Calculated properties

* tetragonal Be16OS7Se8 in I-42m: r²SCANh calculated E_g (with SOC) 3.32 eV, ρ_calc 3.49 g cm⁻³, decomposition energy ΔE_d (compound minus competing phases) 80 meV atom⁻¹
* BiIn7Sb24S48 in Cm: HSE06+D3 calculated E_g (with SOC) 1.75 eV, ρ_calc 4.65 g cm⁻³, decomposition energy ΔE_d (compound minus competing phases) 122 meV atom⁻¹
* orthorhombic In16O40Pb7Sn in Fmm2: hybrid DFT (HSE06) calculated E_g (with SOC) 1.69 eV
* cubic As7In8Sb in F-43m: hybrid DFT (HSE06) calculated E_g (with SOC) 0.00 eV
* rhombohedral Bi15La16O48Sc in R3: B3LYP calculated E_g (with SOC) 4.35 eV, ρ_calc 7.01 g cm⁻³
* tetragonal Ag8Al7BiCd16S32 in I-42m: r²SCANh calculated E_g (with SOC) 1.97 eV, ρ_calc 4.49 g cm⁻³, decomposition energy ΔE_d (compound minus competing phases) 16 meV atom⁻¹
* monoclinic Ag8AsCd16Ga7S32 in Cm: r²SCANh calculated E_g (with SOC) 1.59 eV, ρ_calc 4.68 g cm⁻³, decomposition energy ΔE_d (compound minus competing phases) 20 meV atom⁻¹
* LaLu15O16Se8 in Cm: r²SCANh calculated E_g (with SOC) 2.92 eV, ρ_calc 9.20 g cm⁻³, decomposition energy ΔE_d (compound minus competing phases) 14 meV atom⁻¹